Simulation summary

Task: estimate the HSE06 on r2SCAN geometries result for an In atom (bonded to 5 O; 3.52 Å from the defect) at an O vacancy holding two H (charge +2; as one H on metal and a hydroxyl; the missing O was bonded to 3 In; nearest metals In at 2.0 Å, In at 2.3 Å, In at 2.7 Å, Zn at 2.8 Å and In at 3.5 Å) in amorphous In-Zn-O with In:Zn = 5:1 (remark: such values missed their lab check, which had only other elements; a learned potential made the glass).
Answer: ¹¹⁵In quadrupolar coupling constant C_Q 230 MHz